Formula, Symmetry, System, Functional, Remark, Result, experimental value
LiC2HO2, P-1, -, GW (G₀W₀@r2SCAN), -, theoretical widest DOS gap near the Fermi level EF 6.356 eV; theoretical ε(lowest unoccupied) − ε(highest occupied) 6.356 eV, -
SrBiAsO5, P-1, -, DFT (PBEsol), -, theoretical widest DOS gap near the Fermi level EF 3.252 eV; theoretical ε(lowest unoccupied) − ε(highest occupied) 3.252 eV, -
Mn2NiO8, -, sheet, HSE06 hybrid DFT, -, theoretical widest DOS gap near the Fermi level EF 2.943 eV; theoretical ε(lowest unoccupied) − ε(highest occupied) 2.943 eV; largest on-site spin moment 1.718 μ_B, -
ZrS2I2, -, sheet, HISS, -, theoretical widest DOS gap near the Fermi level EF 2.780 eV; theoretical ε(lowest unoccupied) − ε(highest occupied) 2.780 eV, -
BaMgH4, Cmcm, -, DFT (PBEsol), -, theoretical widest DOS gap near the Fermi level EF 1.970 eV; theoretical ε(lowest unoccupied) − ε(highest occupied) 1.970 eV, -
Nb2FePtSn2, Fdd2, "P on the Sn site, 1 of 8 replaced", HSE06 hybrid DFT, -, theoretical widest DOS gap near the Fermi level EF 0.985 eV; theoretical ε(lowest unoccupied) − ε(highest occupied) 0.000 eV, -
Ba2LaTaO6, R-3, -, PBEsol+U, -, theoretical widest DOS gap near the Fermi level EF 3.651 eV; theoretical ε(lowest unoccupied) − ε(highest occupied) 3.651 eV, -
In2Ga3Al3N8, Cm, "neutral Al antisite on the Ga site (site 2 of 3), 32-atom simulation cell", MGGAC, -, theoretical widest DOS gap near the Fermi level EF 2.170 eV; theoretical ε(lowest unoccupied) − ε(highest occupied) 2.170 eV, -
strontium stannate (SrSnO3), Imma, "Ru on the Sn site, 1 of 6 replaced", HSE06 hybrid DFT, doubtful, theoretical widest DOS gap near the Fermi level EF 1.953 eV, "undoped SrSnO3 (orthorhombic perovskite, Pnma): band gap = 4.27 eV (indirect)"
wurtzite cadmium sulfide, P63mc, -, TM, -, theoretical widest DOS gap near the Fermi level EF 1.301 eV; theoretical ε(lowest unoccupied) − ε(highest occupied) 1.301 eV, band gap = 2.42 eV (bulk)
tin(II) iodide (SnI2), C2/m, "S on the I site (site 2 of 3), 1 of 18 replaced", HSE06 hybrid DFT, "doubtful: the moment doesn't fit the electron count, so bands are partly filled on this k-mesh", theoretical widest DOS gap near the Fermi level EF 1.829 eV; theoretical ε(lowest unoccupied) − ε(highest occupied) 0.000 eV; net μ_spin per cell 0.750 μ_B; largest on-site spin moment 0.125 μ_B, undoped SnI2 (C2/m): band gap = 2.4 eV
Sn2CN2O, Pccn, -, DD-RSH-CAM, -, theoretical widest DOS gap near the Fermi level EF 2.437 eV; theoretical ε(lowest unoccupied) − ε(highest occupied) 2.437 eV, -
HgZn2S2Te, Imm2, -, HSE06 hybrid DFT, -, theoretical widest DOS gap near the Fermi level EF 0.977 eV; theoretical ε(lowest unoccupied) − ε(highest occupied) 0.977 eV, -
Cu2ZrSTe2, P-1, "neutral Te vacancy (4-fold site), 24-atom cell", HSE06 hybrid DFT, -, theoretical widest DOS gap near the Fermi level EF 0.427 eV; theoretical ε(lowest unoccupied) − ε(highest occupied) 0.286 eV; net μ_spin per cell 2 μ_B; largest on-site spin moment 0.605 μ_B, -
Hf2ZrS4Se2, P3m1, "neutral S self-interstitial, 36-atom simulation cell", HSE06+D3(BJ), -, theoretical widest DOS gap near the Fermi level EF 1.278 eV; theoretical ε(lowest unoccupied) − ε(highest occupied) 1.278 eV, -
InGaAlN3, Cc, "Cd on the In site, 1 of 6 replaced", HSEsol, -, theoretical widest DOS gap near the Fermi level EF 2.261 eV; net μ_spin per cell 1 μ_B; largest on-site spin moment 0.328 μ_B, -
Pb2SnSTe2, P3m1, -, GW (G₀W₀@r2SCAN), -, theoretical widest DOS gap near the Fermi level EF 0.794 eV; theoretical ε(lowest unoccupied) − ε(highest occupied) 0.794 eV, -
Sr7H12Br2, P-6, -, HSE06 hybrid DFT, -, theoretical widest DOS gap near the Fermi level EF 4.787 eV; theoretical ε(lowest unoccupied) − ε(highest occupied) 4.787 eV, -
Be13AsTe12, P1, far configuration, HSE06+D3(BJ), -, theoretical widest DOS gap near the Fermi level EF 2.224 eV; theoretical ε(lowest unoccupied) − ε(highest occupied) 0.000 eV, -
HfZr3S7Se, P3m1, "neutral S vacancy (site 1 of 7), 36-atom cell", PBE0-1/3, -, theoretical widest DOS gap near the Fermi level EF 1.185 eV; theoretical ε(lowest unoccupied) − ε(highest occupied) 0.000 eV, -
hafnium trisulfide (HfS3), P21/m, "Ge on the S site (site 3 of 3), 1 of 24 replaced", r2SCAN+D3(BJ)-ATM, -, theoretical widest DOS gap near the Fermi level EF 0.308 eV; theoretical ε(lowest unoccupied) − ε(highest occupied) 0.301 eV, "undoped HfS3 (ZrSe3 type, P21/m): optical gap = 1.95 eV (diffuse reflectance spectroscopy)"
orthorhombic potassium manganese fluoride, Pnma, "O on the F site (3-fold site), x_O = 4.17%", optB88-vdW, not the ground state, theoretical widest DOS gap near the Fermi level EF 0.572 eV; theoretical ε(lowest unoccupied) − ε(highest occupied) 0.000 eV, -
Cd7ZnS8, Amm2, "N on the S site (site 1 of 6), 1 of 16 replaced", r2SCAN meta-GGA, -, theoretical widest DOS gap near the Fermi level EF 1.440 eV; theoretical ε(lowest unoccupied) − ε(highest occupied) 0.000 eV, -
hafnium germanate (HfGeO4), I41/a, "Ru on the Hf site, 1 of 4 replaced", r2SCAN meta-GGA, -, theoretical widest DOS gap near the Fermi level EF 0.763 eV; theoretical ε(lowest unoccupied) − ε(highest occupied) 0.699 eV, -